First-principles data

crystal	space group	system	functional	result
RuTaO₄	P2/c	-	HSE06	largest local spin magnetic moment μ_spin 0.744 μ_B
GaAsS4	I-4	on the lattice of InAsS4	HISS+SOC	compression modulus 15 GPa
NaLiNb₂Se₄	P-3m1	-	PBEsol+DMFT	calculated E_gap 0.7 eV
Ni8AuPdSn2	P3m1	-	MACE-MPA-0 (machine-learned potential)	volume per atom 13 Å3/atom
Cu₂ZnO₄	I4₁/a	biaxial ε∥ = -1.2%, (001) plane	r2SCAN	calculated smallest direct gap 0.919 eV
Ca2TaO3	Immm	at 16 GPa	r2SCAN	distance from Ca to its farthest first-shell neighbor 2.296 angstrom; relative change in volume ΔV/V0 -7.800 %
RuNb₃C₂N₂	P3m1	-	r2SCAN+rVV10	D(E) averaged from about 0.2 eV below to about 0.2 eV above EF 0.422 states/eV per atom
In₃GaAl₃P₇	R3m	biaxial ε∥ = -2%, (0001) plane	r2SCAN	volume per atom 22 Å3/atom
C2H8AtN	C2/m	-	N12	electron effective mass m* 0.68 m₀
WCo₇	Fm-3m	biaxial ε∥ = +1%, (001) plane	PBEsol+DMFT	max. long-lived d moment (PM state) 0.860 μ_B; instantaneous d-shell moment (maximum over sites) 1.663 μ_B; quasi-particle mass in units of the bare band mass 1.858
NbRu5CoAl5	I-4m2	-	rev-vdW-DF2	D(E) averaged from about 0.4 eV below to about 0.4 eV above EF 0.588 states/eV per atom
TaNb₂Mo₃	P2/m	biaxial ε∥ = -1%, (001) plane	rMS-RPBEl	D(E) averaged from about 0.2 eV below to about 0.2 eV above EF 0.644 states/eV per atom